Within optB88-vdW, Hf3Se4Te2 (C2/m) (-4.5% biaxial strain in the (100) plane) is found to have an average DOS within approximately ±0.2 eV of the Fermi level of 0.184 states/eV per atom, a strain energy of 24.74 meV atom⁻¹ and a half-trace of the in-plane stress tensor (compression negative) of -2.494 GPa.

Within HSE06, tetragonal ZrTi<sub>2</sub>B<sub>2</sub> (I4/mmm) is found to have an average DOS within approximately ±0.2 eV of the Fermi level of 0.699 states/eV per atom.